Computed values

Ga3P2As [Cm, no. 8] / PBE0@PBE / calculated smallest direct gap: 2.767 eV
SnMoO5 [P21/m], sheet, 1 layer / HSE06@PBE / calculated smallest direct gap: 4.741 eV